Simulation summary

Task: estimate the transition-state theory on r2SCAN+rVV10 result for the reaction PCl3 → PCl2* + Cl* on amorphous HfO2 with 6.7 OH per 100 Å² of surface (A = 1.19 nm², P = 10 Pa) (remark: this method missed its lab check on sticking probabilities; an unconfirmed saddle; one patch of a glass that a learned potential made; other bonds change too; the product can fall back, so it assumes a further step that takes 1 s; with estimated vibrations).
Answer: log10(r_net / s⁻¹) per site at 150 °C, competing reactions neglected 3.6, log10(r_net / s⁻¹) per site at 250 °C, competing reactions neglected 2.7, log10(r_net / s⁻¹) per site at 350 °C, competing reactions neglected 2.0 and log10(r_net / s⁻¹) per site at 450 °C, competing reactions neglected 0.9

Task: estimate the transition-state theory on ωB97M-V//r2SCAN+rVV10 result for the reaction C3H9OSi* + H* → C3H10OSi at a full inhibitor layer of (dimethylamino)trimethylsilane (bound by SiMe3(NMe2) + H* → SiC3H9* + C2H7N; 2.7 per nm²) on amorphous Al2O3 with 7.2 OH per 100 Å² of surface (1.11 nm² surface unit cell) (remark: r2SCAN+rVV10 missed its lab check on layers' densities and losses; one patch of a glass that a learned potential made; the slab has a lower form).
Answer: log10(r_net / s⁻¹) per site at 150 °C, competing reactions neglected 0.2, log10(r_net / s⁻¹) per site at 250 °C, competing reactions neglected 3.8, log10(r_net / s⁻¹) per site at 350 °C, competing reactions neglected 6.3 and log10(r_net / s⁻¹) per site at 450 °C, competing reactions neglected 8.0

Task: estimate the transition-state theory on optB88-vdW//r2SCAN+rVV10 result for the reaction [C11H19O2]* + Hf(NMe2)4 → NMe2* + [C11H19O2]Hf(NMe2)3* (Hf(NMe2)4 = tetrakis(dimethylamido)hafnium) at a full inhibitor layer of 2,2,6,6-tetramethyl-3,5-heptanedione (enol) (bound by Hthd + OH* → C11H19O2* + H2O; 1.4 per nm²), less one molecule per cell, on amorphous SiO2 with 4.1 OH per nm² (1.45 nm² cell, gas at 10 Pa) (remark: not checked against measurements; from a constrained structure, not a true saddle; one patch of a glass that a learned potential made; the product can fall back, so it assumes a further step that takes 1 s; the slab has a lower form; with estimated vibrations).
Answer: log10(r_net / s⁻¹) per site at 150 °C, competing reactions neglected -27.8, log10(r_net / s⁻¹) per site at 250 °C, competing reactions neglected -26.0 and log10(r_net / s⁻¹) per site at 350 °C, competing reactions neglected -24.8

Q: What does transition-state theory on r2SCAN+rVV10 give for the reaction Hf(NO3)4 → HfN4O12* (with its ring open) at a full inhibitor layer of aniline (bound by aniline → C6H6N* + ½ H2; 5.4 per nm²) on pristine Cu(111) (A = 1.48 nm², P = 10 Pa) (remark: not checked against measurements; a surface atom is drawn up, over an unknown barrier; an unconfirmed saddle; its electronic state is in doubt; the product can fall back, so it assumes a further step that takes 1 s; with estimated vibrations)?
A: The log10(r_net / s⁻¹) per site at 150 °C, competing reactions neglected is -14.7, the log10(r_net / s⁻¹) per site at 250 °C, competing reactions neglected is -14.6 and the log10(r_net / s⁻¹) per site at 350 °C, competing reactions neglected is -14.5.

Task: estimate the transition-state theory on rev-vdW-DF2//r2SCAN+rVV10 result for the reaction [C4H10N]H* + HfCp(NMe2)3 → [C4H10N]Hf(C5H5)(NMe2)2* + HNMe2 (HfCp(NMe2)3 = (cyclopentadienyl)tris(dimethylamido)hafnium) at a full inhibitor layer of butylamine (bound by BuNH2 → C4H11N*; 1.7 per nm²), less one molecule per cell, on amorphous Si3N4 with 4.3 NH2 and 4.3 NH per nm² (1.16 nm² cell, gas at 10 Pa) (remark: not checked against measurements; its edge-sharing tetrahedra may be unusually reactive; one patch of a glass that a learned potential made; the slab has a lower form; with estimated vibrations).
Answer: log10(r_net / s⁻¹) per site at 150 °C, competing reactions neglected 0.3, log10(r_net / s⁻¹) per site at 250 °C, competing reactions neglected -0.6 and log10(r_net / s⁻¹) per site at 350 °C, competing reactions neglected -1.2

Task: estimate the transition-state theory on r2SCAN+rVV10 result for the reaction [CHO2]* + Hf(NMe2)4 → NMe2* + [CHO2]Hf(NMe2)3* (Hf(NMe2)4 = tetrakis(dimethylamido)hafnium) at a full inhibitor layer of HCOOH (bound by HCOOH → CHO2* + ½ H2; 7.4 per nm²) on pristine W(110) (A = 1.48 nm², P = 10 Pa) (remark: not checked against measurements; from a constrained structure, not a true saddle; the final products' energy is unknown; with estimated vibrations).
Answer: log10(r_net / s⁻¹) per site at 150 °C, competing reactions neglected -52.1, log10(r_net / s⁻¹) per site at 250 °C, competing reactions neglected -43.5 and log10(r_net / s⁻¹) per site at 350 °C, competing reactions neglected -37.6

Task: estimate the transition-state theory on r2SCAN+rVV10 result for the reaction AlEt3 → AlEt2* + Et* (AlEt3 = triethylaluminium) at a full inhibitor layer of aniline (bound by aniline → C6H6N* + ½ H2; 1.9 per nm²), less one molecule per cell, on pristine Ru(0001) (A = 1.57 nm², P = 10 Pa) (remark: not checked against measurements; an unconfirmed saddle; the product can fall back, so it assumes a further step that takes 1 s; with estimated vibrations).
Answer: log10(r_net / s⁻¹) per site at 150 °C, competing reactions neglected 2.3, log10(r_net / s⁻¹) per site at 250 °C, competing reactions neglected 1.8 and log10(r_net / s⁻¹) per site at 350 °C, competing reactions neglected 1.6

Task: estimate the transition-state theory on r2SCAN+rVV10 result for the reaction HfCp(OMe)3 → Hf(OMe)3* + C5H5* (HfCp(OMe)3 = (cyclopentadienyl)trimethoxohafnium) on bare Mo(110) (1.12 nm² cell, gas at 10 Pa) (remark: this method missed its lab check on sticking probabilities; crowded by its periodic images; from a constrained structure, not a true saddle; the product can fall back, so it assumes a further step that takes 1 s; with estimated vibrations).
Answer: log10(r_net / s⁻¹) per site at 150 °C, competing reactions neglected 1.6, log10(r_net / s⁻¹) per site at 250 °C, competing reactions neglected 3.5, log10(r_net / s⁻¹) per site at 350 °C, competing reactions neglected 3.5 and log10(r_net / s⁻¹) per site at 450 °C, competing reactions neglected 3.0

Task: estimate the transition-state theory on optB88-vdW//r2SCAN+rVV10 result for the reaction SiMe3(OMe) → SiMe3* + OMe* (SiMe3(OMe) = methoxytrimethylsilane) on bare (100) face of TiN (A = 1.16 nm², P = 10 Pa) (remark: r2SCAN+rVV10 missed its lab check on sticking probabilities; a higher saddle may lie on the way; no saddle was found; the path is probably at a poor site; the product can fall back, so it assumes a further step that takes 1 s).
Answer: log10(r_net / s⁻¹) per site at 150 °C, competing reactions neglected -7.4, log10(r_net / s⁻¹) per site at 250 °C, competing reactions neglected -8.8, log10(r_net / s⁻¹) per site at 350 °C, competing reactions neglected -9.7 and log10(r_net / s⁻¹) per site at 450 °C, competing reactions neglected -10.4

Q: What does transition-state theory on rev-vdW-DF2//r2SCAN+rVV10 give for the reaction N-H* + Mo(NtBu)2(NMe2)2 → N-Mo(NtBu)2(NMe2)* + HNMe2 (Mo(NtBu)2(NMe2)2 = bis(tert-butylimido)bis(dimethylamido)molybdenum) on AlN(0001) with three NH2 and one NH3 per four surface Al atoms (A = 1.00 nm², P = 10 Pa) (remark: this method missed its lab check on sticking probabilities; a lower path may exist; crowded by its periodic images; the polar slab has an unscreened field)?
A: The log10(r_net / s⁻¹) per site at 150 °C, competing reactions neglected is -12.5, the log10(r_net / s⁻¹) per site at 250 °C, competing reactions neglected is -11.2, the log10(r_net / s⁻¹) per site at 350 °C, competing reactions neglected is -10.3 and the log10(r_net / s⁻¹) per site at 450 °C, competing reactions neglected is -9.6.

Q: What does transition-state theory on optB88-vdW//r2SCAN+rVV10 give for the reaction MoOF4 → MoOF3* + F* on pristine C54-TiSi2(001) (A = 1.57 nm², P = 10 Pa) (remark: r2SCAN+rVV10 missed its lab check on sticking probabilities; a lower, reacted state exists; an upper limit; its electronic state is in doubt; no saddle was found; other bonds change too; the slab has a lower form)?
A: The log10(r_net / s⁻¹) per site at 150 °C, competing reactions neglected is 4.3, the log10(r_net / s⁻¹) per site at 250 °C, competing reactions neglected is 4.2, the log10(r_net / s⁻¹) per site at 350 °C, competing reactions neglected is 4.2 and the log10(r_net / s⁻¹) per site at 450 °C, competing reactions neglected is 4.2.